Calculated properties

At the r²SCAN with HSE06 band edges level, Ge on Zr's site in CaZrGeO5 in P-1 (site 1a at 0 0 0) (remark: further charges may be stable) shows a zero phonon line (electron capture at charge +1) of 4.38 eV, a relaxation energy (electron capture at charge +1) of 1.41 eV, a mean phonon energy (electron capture at charge +1) of 53 meV, a lower bound on the Huang Rhys factor (electron capture at charge +1) of 26.6, a classical barrier to nonradiative capture (electron capture at charge +1) of 1.56 eV and an emission peak if radiative (electron capture at charge +1) of 2.97 eV.